DFT results

- Cs2O [R-3m], (11-20) surface, 10.7 Å film: HSE06@PBE electron affinity χ 1.39 eV [observed: Cs2O (R-3m): electron affinity 0.6 eV (n-type)]